HfTa2TiSe8 (Cm), sheet, 1 layer
functional: rVV10
density of states within about 0.2 eV of the Fermi level: 0.506 states/eV per atom

La2Ni3Si2, (001) film, about 12 Å thick (on the ordered crystal's own axes)
functional: EV93
density of states within about 0.2 eV of the Fermi level: 0.699 states/eV per atom

Al1 Hf2 (I4/mcm, no. 140), (1 0 0) face, 6.8 Å film
functional: BLYP
density of states within about 0.2 eV of the Fermi level: 0.881 states/eV per atom

Au1 Cr1 Te2 (R-3m, no. 166), (11-20) face, 5.9 Å film
functional: DFT (PBEsol)
density of states within about 0.2 eV of the Fermi level: 0.322 states/eV per atom
spin polarisation near the Fermi level: 89.26 %
largest spin moment on one atom: 3.297 μB

Au1 Cu2 Sn4, (0001)-cut slab, about 9 Å thick (on the ordered crystal's own axes), with Bi for the outermost Sn
functional: LDA+SOC
density of states within about 0.2 eV of the Fermi level: 0.419 states/eV per atom

N2 O1 Ti6 (P-31m, no. 162), (10-10) face, 17.8 Å film
functional: HISS
density of states within about 0.2 eV of the Fermi level: 0.332 states/eV per atom

Ir2 La1 Sb1 Sn1 (P4/nmm, no. 129), (1 0 0) face, 4.4 Å film
functional: TM
remark: doubtful
density of states within about 0.2 eV of the Fermi level: 0.480 states/eV per atom

AlB2-type zirconium diboride
functional: DFT (PBEsol)
density of states within about 0.2 eV of the Fermi level: 0.105 states/eV per atom

Nb1 Ti1 (I4/mmm, no. 139)
functional: HSE06 hybrid DFT
density of states within about 0.2 eV of the Fermi level: 1.341 states/eV per atom

Ti₂GaC MAX phase (P6₃/mmc, no. 194), (11-20) face, 7.6 Å film
functional: r2SCAN+SOC
density of states within about 0.2 eV of the Fermi level: 0.726 states/eV per atom

Co2 Cu5 (R-3m, no. 166), (11-20) face, 3.7 Å film
functional: r2SCAN meta-GGA
remark: doubtful
density of states within about 0.2 eV of the Fermi level: 0.395 states/eV per atom
spin polarisation near the Fermi level: -39.04 %

Rh8 Ta1 (I4/mmm, no. 139), (1 1 0) face, 11.4 Å film
functional: N12
density of states within about 0.2 eV of the Fermi level: 1.417 states/eV per atom

YScCu (P4/nmm), (101) surface, 11.1 Å film
functional: r2SCAN+SOC
density of states within about 0.2 eV of the Fermi level: 1.048 states/eV per atom

aluminum antimonide (Cm, no. 8), (0 1 0) face, 8.0 Å film
functional: DFT (PBEsol)
remark: doubtful
density of states within about 0.2 eV of the Fermi level: 0.179 states/eV per atom

Ba1 Pt1 Zn1 (P6₃/mmc, no. 194), (11-20) face, 4.4 Å film
functional: DFT (PBEsol)
remark: doubtful
density of states within about 0.2 eV of the Fermi level: 0.569 states/eV per atom

Ru2ZnAl3 (P4/mmm), (101) surface, 11.7 Å film
functional: r2SCAN-L
density of states within about 0.2 eV of the Fermi level: 0.313 states/eV per atom